Computed values

1. AlN₂Y (P3m1), (112̄0) surface, 3.4 Å thick film: PBE0@PBE calculated electronic band gap 3.33 eV
2. Ba₃OPb₂SSr₃ (I4̄2m): DFT-PBE calculated electronic band gap 0.00 eV